Simulation summary

crystal	symmetry	functional	theoretical energy gap [eV]
Sc2Sb3Te3Br9	P31m	an optimally tuned hybrid with spin-orbit coupling	2.0
Ag2BiNbO6	R3	HSE06	1.1
Cs3TaS4	P213	HSE06	4.0
K2AuSb	Cmcm	HSE06	1.5
SrLu2Al2O7	I4/mmm	PBE0	6.6
KRhS2	R-3m	DD-r2SCANH with spin-orbit coupling	2.1
Cs3SnF5	Cm	r2SCAN	4.5
Zr5Ge3C	P63/mcm	PBE	0.0